- B in-diffusion saddle point at the (111)-oriented Mo surface, 1.9 B atoms/nm², between its most stable site up to 2.15 Å deep and that 2.15 to 4.3 Å deep: rev-vdW-DF2 vibrational frequency of B in the fixed host (lower of two modes across the path) 682 cm⁻¹, vibrational frequency of B in the fixed host (higher of two modes across the path) 726 cm⁻¹